compound & symmetry & system & functional & remark & result \\
\hline
pristine ZrN(100) & - & ordered monolayer of the amine C18H39N (R-NH2 → RNH2*, R = octadecyl) & optB88-vdW on rev-vdW-DF2 geometries & not checked against measurements; a small difference, which magnifies errors & grafting energy per additional molecule between grafting densities of 3.18 and 3.82 nm⁻² (negative = favourable) -3.2 eV; grafting energy per additional molecule between grafting densities of 3.82 and 4.77 nm⁻² (negative = favourable) -2.3 eV \\
copper (Cu) & Fm-3m & Sb substitutional & PBEsol on r2SCAN geometries & not checked against measurements & dissolution energy of Sb, referenced to bulk Sb 0.75 eV \\
pristine TiC(100) & - & ordered monolayer of the thiol C18H38S (R-SH → RS* + ½ H2, R = octadecyl), 1-molecule cell, 5.36 molecules/nm² & rev-vdW-DF2 & this kind of calculation missed its lab check; such tilts were far too large & chain tilt θ$_{t}$ away from the perpendicular to the surface 24 degrees \\
lead zirconate titanate 50/50 (Pb$_{2}$ZrTiO$_{6}$) & R3m & substitutional Be impurity at the Ti site & DD-RSH-CAM & - & r$_{min}$(Be–O), charge state q = 0 1.55 Å; displacement of Be from the lattice site in charge state 0 0.95 Å; r$_{min}$(Be–O), charge state q = -2 1.57 Å; displacement of Be from the lattice site in charge state -2 0.90 Å \\
Al2O3 on Al0.25Ga0.75N(0001) & - & Al atom (bonded to 3 O at 1.79 to 2.00 Å and 1 N at 1.89 Å; 2.2 Å from the defect's centre; 1.1 Å into the amorphous Al2O3 from the interface at the N face (000-1) of Al0.25Ga0.75N) at an O vacancy (charge +2; 1.7 Å into the amorphous Al2O3 from the interface at the N face (000-1) of Al0.25Ga0.75N) in a stack & r2SCAN ΔSCF on HSE06 geometries & atoms' shifts narrowly missed their lab check; one small model of the interface; the glass has partly ordered; includes a wider rearrangement of the stack; the frozen core made Al's shifts 12% off in test molecules & defect-induced shift in the Al 2p binding energy of the same atom 1.55 eV \\
interstitial H near the interface of Hf$_{0.5}$Zr$_{0.5}$O$_{2}$/SiO$_{2}$ on Si(001) & - & 3.1 Å into the amorphous Hf0.5Zr0.5O2 from interface 2, the first interface of SiO2 with Hf0.5Zr0.5O2, bonded to 1 O at charge +1, bonded to 2 Hf + 1 Zr at charge -1 & hybrid DFT (HSE06) & one site in one model; the H stays a proton, with its electrons on the stack's own atoms; this method missed its lab check & U_eff = E(q+1) + E(q−1) − 2E(q) at q = 0 -0.82 eV \\
Cl on O's site in amorphous InGaZnO4 (cooled at 3 K/ps) & - & at an O site originally bonded to Zn at 1.99 Å, In at 2.03 Å, In at 2.05 Å & DD-PBE0 & a learned potential made the glass; not checked against measurements; one site in one model; may include the glass's own relaxation & Fermi level, counted upwards from the conduction band minimum, at which the ion takes two electrons and parts into a neutral O vacancy and a distant ion (charge +1) -0.13 eV \\
bare amorphous Al2O3 & - & surface O atom (bonded to 3 Al; 1.3 Å below the adsorbate-free surface's top heavy atom) beside intact adsorbed RuCp2, coverage 0.90 per nm² & r2SCAN+rVV10 & one small patch, and a learned potential made the glass; a bond of the surface opens & length of the shortest oxygen–aluminum bond 1.71 Å; maximum O–Al bond length 2.11 Å \\
amorphous In-Zn oxide (In:Zn = 2:1) & - & O atom (bonded to 3 In and 1 Zn; 3.51 Å from the defect) at an O vacancy holding two H (charge 0; as two H on metals; the missing O was bonded to 4 In; nearest metals In at 1.9 Å, In at 2.1 Å, In at 2.4 Å, In at 2.6 Å and In at 3.4 Å) & LAK on r2SCAN geometries & such values missed their lab check; a learned potential made the glass & ¹⁷O C_Q -2.20 MHz \\
amorphous In-Ga-Zn-O (In:Ga:Zn = 1:4:1) & - & O atom (bonded to 3 Ga; 3.66 Å from the defect) at interstitial H (charge +1; as a hydroxyl; nearest metals Ga at 2.4 Å, Zn at 2.5 Å, Ga at 3.1 Å, Ga at 3.2 Å and Ga at 3.3 Å) & LAK on r2SCAN geometries & such values missed their lab check; a learned potential made the glass; includes a lasting rearrangement of the glass & ¹⁷O C_Q 5.37 MHz \\
reaction AlH(CH$_{3}$)$_{2}$* → AlH(CH$_{3}$)* + CH$_{3}$* on Al-terminated RuAl(100) precovered with 6.5 CH$_{3}$ per nm² & - & surface cell area 1.07 nm² & r2SCAN+rVV10//rev-vdW-DF2 & this method puts whole depositions too far uphill; the layer rearranges into a higher form than its reference, and a lower one may exist & ΔE$_{rxn}$ (species adsorbed separately) 0.77 eV \\
β-Ga2O3 & C2/m & Sn on Ga's site next to Zn on Ga's site, charge +1, spin 1/2, on the Ga site with 4 O at a mean 1.84 Å and the Ga site with 6 O at a mean 2.00 Å, about Cs symmetry, nucleus: O with 2 Ga at 1.80 to 1.88 Å and 1 Zn at 1.87 Å, 2.99 Å from the atom with the most spin, mean of 2 alike & PBEsol on HSE06 geometries & - & isotropic ¹⁷O HFCC -3.25 MHz; axial component of the ¹⁷O hyperfine tensor, (A∥ − A$_{iso}$)/2 -10.0 MHz; ¹⁷O quadrupole coupling constant 5.64 MHz; spin-up minus spin-down electron count in the atom's Voronoi cell 0.070 electrons \\